Computed values

compound	space group	case	theory	remark	electron affinity [eV]
ordered Mg$_{0.2}$Cd$_{0.8}$S$_{0.6}$Se$_{0.4}$	R3m	(11-20) face, film 8.3 angstroms in thickness	HISS	-	3.78
SnSi3C2Ge2	P3m1	(11-20) surface, 9.0 Å film	r2SCAN	-	4.66
Bi$_2$Sb$_4$SeTe$_8$	Cm	free-standing 2D crystal, 1L	HSE06+D3	doubtful	4.17
SrHOI	P6$_3$mc	(11-20) face, film 4.2 angstroms in thickness	r2SCAN	-	1.67
BaScAuS3	P21/m	(010) surface, 9.8 Å film	PBEsol	-	3.92
HgZn2SSe2	Cm	(010) surface, 8.0 Å film	HSE06	-	3.94
Cd$_4$SnSe$_5$	I4/mmm	(100) face, film 4.0 angstroms in thickness	PBEsol	-	4.01
ordered Sc$_{0.4}$In$_{0.2}$Al$_{0.4}$N	Imm2	(010) face, film 4.4 angstroms in thickness	r2SCAN	-	2.21
Mg$_2$ZnTe$_3$	Cc	(010) face, film 6.7 angstroms in thickness	MVS	-	3.45
AgBGeO4	I-4	(100) surface, 9.7 Å film	HSE06	-	2.90
CdSnO$_3$ (cadmium metastannate)	R3c	(11-20) face, film 8.3 angstroms in thickness	r2SCAN	-	5.50
ordered WS$_{1.5}$Te$_{0.5}$	-	free-standing 2D crystal	HISS	doubtful	4.16
KHSe$_3$	P-1	(100) face, film 6.3 angstroms in thickness	PBEsol	-	3.52
SnPtO4	-	sheet	PBEsol	-	5.15
CdZn2S2Te	P3m1	(11-20) surface, 8.1 Å film	r²SCAN+D3(BJ)	-	3.71
RbHS (rubidium hydrogen sulfide)	P2$_1$/m	(010) face, film 20.2 angstroms in thickness	r2SCAN	-	1.30
In3Al2P5	C2	(100) surface, 9.0 Å film	MS0	-	4.40
BaZrF$_6$ (barium fluorozirconate)	Cmme	(110) face, film 12.6 angstroms in thickness	HSE06	-	1.28
MgBe$_2$Te$_3$	Cc	(010) face, film 18.9 angstroms in thickness	mBEEF	-	3.13
ScInS$_2$	P6$_3$/mmc	(11-20) face, film 5.5 angstroms in thickness	HSEsol	-	2.83
MgZrNi2Bi2	I-42d	(110) surface, 8.7 Å film	r2SCAN	-	3.86
antifluorite dimagnesium germanide	-	(111) face, film 11.0 angstroms in thickness	LDA	-	2.83
Cs$_2$SnHg$_2$Te$_4$	C2/m	(010) face, film 9.4 angstroms in thickness	HSE06	-	2.80
SrGeF	-	(11-20) slab, ≈8-Å-thick layer, indices in the ordered crystal's lattice basis	PBEsol	-	2.93